Simulation summary

Calculations on a Cd_Ga center in La3Ni4Ga2 in No. 12 (1 out of 6) with HSE06 (remark: doubtful: it includes the strain energy of another functional's geometry) yield a ΔE_sub of 1.10 eV.

Calculations on the (110) surface of ZrNb4Mn5 in P4/mmm (6.5 Å film) with PBEsol yield a mean NN distance of 2.566 Å, a slab thickness between the outermost nuclei of 4.761 Å and a minimum distance between any two atoms of 2.488 Å.

With HSE12s, we obtain for the (110) surface of MgAg8Sn2 in No. 12 (3.9 Å thick layer) a WF of 4.41 eV.

With r2SCAN, we obtain for Ta4NbW3Ir2 in Amm2 a V/N of 16.6 Å^3/atom.